ωB97M(2) with measured sublimation enthalpies run on reaction MoH2(EtCp)2(g) + 4 chd(g) → Mo(s) + 4 C6H6(g) + 7 C2H4(g), chd: 1,3-cyclohexadiene (remark: the same calculation in ωB97M-V missed its lab check) finished: ΔH_rxn(298 K) = 1.64 eV
ωB97M-V with measured sublimation enthalpies and rev-vdW-DF2's formation energy of the solid run on reaction Co(acac)3(g) + AlI3(g) + 15/2 H2(g) → CoAl(s) + 6 CO(g) + 3/2 I2(g) + 9 CH4(g), acac: acetylacetonate (remark: this method missed its lab check) finished: ΔH_rxn(298 K) = -0.25 eV
CCSD(T) with measured sublimation enthalpies run on reaction Rh(EtCp)(cod)(g) + 9/4 CH3OH(g) → Rh(s) + 15/2 C2H4(g) + 9/4 CO(g), cod: 1,5-cyclooctadiene finished: ΔH_rxn(298 K) = 4.66 eV
ωB97M-V with measured sublimation enthalpies run on reaction RuCl2(CO)3(g) + 2/3 SiH3CH3(g) → Ru(s) + 2/3 SiCl3CH3(g) + 3 CO(g) + H2(g) (remark: this method missed its lab check) finished: ΔH_rxn(298 K) = -1.20 eV
ωB97M-V with measured sublimation enthalpies run on reaction Ir(acac)(CO)2(g) + 3 HCOOH(g) → Ir(s) + 10 CO(g) + 13/2 H2(g), acac: acetylacetonate (remark: this method missed its lab check) finished: ΔH_rxn(298 K) = 7.50 eV
ωB97M-V with measured sublimation enthalpies and rev-vdW-DF2's formation energy of the solid run on reaction NiCp(NO)(g) + Si2H6(g) → NiSi2(s) + 1/3 CpH(g) + 2/3 C2H2(g) + HCN(g) + CO(g) + 10/3 H2(g) (remark: this method missed its lab check) finished: ΔH_rxn(298 K) = -2.03 eV
ωB97M(2) with measured sublimation enthalpies and rev-vdW-DF2's formation energy of the solid run on net deposition reaction RhH(PF3)4 (g) + 1⁄3 Si3H8 (g) -> RhSi (s) + 4 PF3 (g) + 11⁄6 H2 (g) (remark: the same calculation in ωB97M-V missed its lab check) finished: ΔH_rxn(298 K) = 0.22 eV
CCSD(T) with measured sublimation enthalpies and rev-vdW-DF2's formation energy of the solid run on reaction 3 Rh(C2H4)2Cp(g) + 4 SiH3N(CH3)2(g) → Rh3Si4(s) + 3 CpH(g) + 4 CH3NCH2(g) + 6 C2H4(g) + 13/2 H2(g) finished: ΔH_rxn(298 K) = 0.05 eV
CCSD(T) with measured sublimation enthalpies and rev-vdW-DF2's formation energy of the solid run on the reaction TaCl5(g) + 9/2 SiH4(g) → TaSi2(s) + 5/2 SiCl2(g) + 9 H2(g) finished: ΔH_rxn(298 K) = 1.40 eV
ωB97M(2) with measured sublimation enthalpies and rev-vdW-DF2's formation energy of the solid run on reaction 3 Ir(CH2CHCH2)3(g) + 5/2 Si2H6(g) → Ir3Si5(s) + 9 CH3CHCH2(g) + 3 H2(g) (remark: the same calculation in ωB97M-V missed its lab check) finished: ΔH_rxn(298 K) = -9.97 eV
CCSD(T) with measured sublimation enthalpies and rev-vdW-DF2's formation energy of the solid run on reaction TiCl4(g) + 3 Al(CH3)3(g) → Al3Ti(s) + 5/2 C2H6(g) + 4 CH3Cl(g) finished: ΔH_rxn(298 K) = 2.59 eV
ωB97M-V with measured sublimation enthalpies and rev-vdW-DF2's formation energy of the solid run on reaction ScCp3(g) + 3/2 [Al(N(CH3)2)3]2(g) → Al3Sc(s) + 9 CH3NCH2(g) + 15/2 C2H2(g) + 9/2 H2(g) (remark: this method missed its lab check) finished: ΔH_rxn(298 K) = 31.68 eV
ωB97M-V with measured sublimation enthalpies and rev-vdW-DF2's formation energy of the solid run on the reaction Ru(CO)4(g) + 2 [Al(CH3)2Cl]2(g) → RuAl2(s) + 2 Al(CH3)Cl2(g) + 4 CO(g) + 6 CH3(g) (remark: this method missed its lab check) finished: ΔH_rxn(298 K) = 11.73 eV
ωB97M(2) with measured sublimation enthalpies and rev-vdW-DF2's formation energy of the solid run on the reaction Ru(tmm)(CO)3(g) + 4 SiH2I2(g) → RuSi(s) + SiI4(g) + 2 C2H4(g) + 2 SiI2(g) + 3 CO(g) + 3 H2(g), tmm: trimethylenemethane (remark: the same calculation in ωB97M-V missed its lab check) finished: ΔH_rxn(298 K) = 3.68 eV
CCSD(T) with measured sublimation enthalpies and rev-vdW-DF2's formation energy of the solid run on the reaction Al(CH3CH(CH2)CH3)3(g) + Ir(acac)(CO)2(g) → IrAl(s) + CH3C(O)CHCCH2(g) + 2 CH3C(CH2)CH3(g) + CH3CCH(g) + 3 CO(g) + 4 H2(g), acac: acetylacetonate finished: ΔH_rxn(298 K) = 5.99 eV
ωB97M(2) with measured sublimation enthalpies and rev-vdW-DF2's formation energy of the solid run on the reaction Ru(chd)(CO)3(g) + 8 Al(CH3)3(g) → RuAl6(s) + 2 AlH(CH3)2(g) + C6H6(g) + 3 CO(g) + 20 CH3(g), chd: 1,3-cyclohexadiene (remark: the same calculation in ωB97M-V missed its lab check) finished: ΔH_rxn(298 K) = 35.87 eV
ωB97M(2) with measured sublimation enthalpies and rev-vdW-DF2's formation energy of the solid run on reaction 4 Al(CH3)3(g) + RhCl3(g) → RhAl(s) + 3 Al(CH3)2Cl(g) + 6 CH3(g) (remark: the same calculation in ωB97M-V missed its lab check) finished: ΔH_rxn(298 K) = 1.39 eV